Compound; Case; Functional; Remark; Result
an isolated pair of neutral Cr and Ir atoms; lowest electronic state found; scalar-relativistic r²SCAN; -; "energy of the highest occupied orbital at an internuclear distance of 0.7 Å -4.43 eV; energy of the highest occupied orbital at an internuclear distance of 0.8 Å -4.22 eV; energy of the highest occupied orbital at an internuclear distance of 0.9 Å -4.23 eV; energy of the highest occupied orbital at an internuclear distance of 1 Å -4.22 eV; energy of the highest occupied orbital at an internuclear distance of 1.1 Å -3.38 eV; energy of the highest occupied orbital at an internuclear distance of 1.2 Å -3.49 eV"
two-atom system of uncharged Xe and Ba in free space; lowest state identified, spin-unrestricted SCF; scalar-relativistic PBE0; unlike r2SCAN's; Nα − Nβ at R = 0.35 Å 0.00
Si nitride Si-N bond cleavage by HF₂⁻ (Si(OH)₂F-NHSiH₃ cluster, aqueous phase); extra explicit waters: 3, etchant: 1 M, mechanism: associative; ωB97M-V/SMD//B3LYP-D4; this method missed its lab check; free energy of the product complex with respect to the isolated reactants at 25 °C -41.8 kJ/mol
gas-phase dissociation SiMe3(OPh)⁺ → SiMe3 + OPh⁺; -; ωB97M-V//ωB97X-D3(BJ); not checked against measurements; ΔE_diss(0 K) 5.12 eV
InF₃ (011̄2) surface; reaction In(acac)3* → In vacancy + In(acac)3(g) at a top In atom (originally bonded to 6 F), surface unit cell of 1.17 nm²; rev-vdW-DF2//r²SCAN+rVV10; "not checked against measurements; a state may be metastable; crowded by its periodic images"; etch product desorption energy 2.17 eV
H-terminated 4H-SiC(0001) (one H per surface Si atom); "etch step (*C)SiH3 + H(g) → *C• + SiH4(g) (H• breaking the last Si-C back bond, from the Si side; once the site has reacted with 2 H2), 0.98 nm² supercell"; HSE06-D3(BJ)//r²SCAN+rVV10; "on the hexagonally stacked one of this polytype's two terraces; other bonds change too"; theoretical Eg of the thin slab at the TS, surface states included 1.66 eV
diamond cubic Si; tin–platinum complex (SnSi–PtSi), net magnetization 1 μB (q = +1), 0 μB (q = 0); DFT-r2SCAN; "the spin is unsure; such barriers missed their lab check, and real ones can be far lower"; "Marcus barrier for electron capture in charge state +1 0.33 eV; Marcus hole-capture barrier, q = 0 0.02 eV"
amorphous Zn2SiO4; reaction Si-O + H2O → Si-OH + H-O of one molecule with one Si-O bond, lowest found in a search over such bonds; PBE0-D3(BJ) on r²SCAN+rVV10 geometries; "barely checked against measurements; a learned potential made the glass; probably about 0.2 eV too low, to judge by coupled cluster on molecules; the search is unsure in glasses with a metal; the molecule may have easier ways to react"; ETS (vs. free gas + empty glass) -0.22 eV